DFT results

Crystal & Case & Functional & R(Si-Si) in the transition-state geometry, new bond [angstrom] & d(Cl–Si) at the TS (bond formed) [angstrom] & d(Si–Cl) at the TS (bond cleaved) [angstrom] & νi(TS), lower bound [cm-1] \\
\hline
Si(001)-(2×1):H surface with SB steps of the rebonded type, bare only at the reaction site & reaction SiHCl3(g) → SiHCl2* + Cl* (dissociative adsorption) at two neighbouring rebonded atoms at a step's foot (bare Si and bare Si), 4.73 nm² simulation cell & r²SCAN+rVV10 & 2.90 & 3.35 & 2.07 & 212 \\